Task: estimate the r²SCAN result for the 11 O atoms (those within 4 Å of the defect) at an O vacancy (charge +2; the missing O was bonded to 1 In, 1 Ga and 1 Zn; nearest metals In at 2.2 Å, Zn at 2.7 Å, Ga at 2.8 Å, Zn at 3.0 Å and Zn at 3.2 Å) in low-density a-InGaZnO4 model with ρ = 5.24 g·cm⁻³ (remark: not checked against measurements; a learned potential made the glass; without the cell's charged background, about 0.2 eV higher per unit of positive charge).
Answer: mean initial-state O 1s binding-energy shift (relative to the same atoms without the defect) 0.22 eV

Task: estimate the HSE result for Te on O's site in α-quartz SiO2 (P3221) (in its lowest form at each charge) (remark: not checked against measurements).
Answer: change in formation energy at a hydrostatic volume change of -1.5% (charge 0) 160 meV, change in formation energy at a hydrostatic volume change of +1.5% (charge 0) -152 meV, change in formation energy at -2% biaxial strain in the (001) plane (charge 0) 423 meV, change in formation energy at +2% biaxial strain in the (001) plane (charge 0) -374 meV, change in formation energy at -1% strain under uniaxial stress along [100] in the most favourable orientation (charge 0) 70 meV and change in formation energy at +1% strain under uniaxial stress along [100] in the most favourable orientation (charge 0) -140 meV